Cu4Co4Pt2MnNi (I4/mmm) by r2SCAN → density of states within about 0.4 eV of the Fermi level 0.594 states/eV per atom, spin polarisation near the Fermi level -51.64 %, highest zone-centre vibration of the computed cell 260.9 cm⁻¹, largest spin moment on one atom 3.910 μB, energy of mixing from Cu2Co2PtNi and Cu2Co2PtMn in the P4/mmm structure -42.50 meV/atom
Ag<sub>2</sub>ZnGeTe<sub>4</sub> (I-42m) by MS-PBEl → density of states within about 0.4 eV of the Fermi level 0.181 states/eV per atom
HfZr<sub>5</sub>N<sub>6</sub> (P4/mmm) by PBEsol → density of states within about 0.4 eV of the Fermi level 0.316 states/eV per atom, shear modulus (Hill average) 164.6 GPa, Young's modulus (Hill average) 410.9 GPa, elastic constant C11 476.6 GPa, elastic constant C12 240.1 GPa, elastic constant C13 106.4 GPa
Sc<sub>6</sub>CuAuIn<sub>4</sub> (I4/mmm) by r2SCAN+rVV10+SOC → density of states within about 0.4 eV of the Fermi level 0.725 states/eV per atom
V<sub>3</sub>Se<sub>2</sub> (I4/mmm) by LDA → density of states within about 0.4 eV of the Fermi level 0.811 states/eV per atom
Ti4ZrMo3C4 (R3m) by vdW-DF-cx → density of states within about 0.4 eV of the Fermi level 0.867 states/eV per atom
ordered NbS<sub>0.75</sub>Se<sub>1.25</sub> (P3m1), -1.2% uniaxial strain along [1-100] by r2SCAN+D3(BJ) → density of states within about 0.4 eV of the Fermi level 0.699 states/eV per atom, energy relative to the unstrained cell 1.296 meV/atom, uniaxial stress, positive in tension -1.709 GPa
ordered Ir<sub>2</sub>NiAl<sub>0.5</sub>In<sub>2.5</sub> (I4/mmm) by HSEsol → density of states within about 0.4 eV of the Fermi level 0.201 states/eV per atom
MgPd<sub>2</sub>Ag (C2/m) by r2SCAN → density of states within about 0.4 eV of the Fermi level 0.278 states/eV per atom
TaTi<sub>2</sub>N<sub>3</sub> (P6<sub>3</sub>mc), on the lattice of TaW2N3 by r2SCAN → density of states within about 0.4 eV of the Fermi level 0.458 states/eV per atom, spin polarisation near the Fermi level -7.08 %, largest spin moment on one atom 0.329 μB
InAu<sub>2</sub>Bi (P1) by rev-vdW-DF2 → density of states within about 0.4 eV of the Fermi level 0.392 states/eV per atom
PbGe5Si2 (Pmm2) by r2SCAN → density of states within about 0.4 eV of the Fermi level 0.038 states/eV per atom